Simulation summary

We ran r2SCAN meta-GGA on an In atom (neighbours O at 2.03, 2.07, 2.15, 2.21 and 2.33 Å; nearest metal In at 3.10 Å; 2.47 Å from the defect) at an O vacancy (charge +2; the missing O was bonded to 3 In; nearest metals In at 1.9 Å, In at 2.2 Å, In at 2.5 Å, In at 3.0 Å and In at 3.2 Å) in amorphous indium-zinc oxide (2:1 In:Zn) (remark: such values missed their lab check, which had only other elements; a learned potential made the glass) and found that its QCC C_Q for In-115 is -260 MHz and its EFG asymmetry parameter η is 0.33.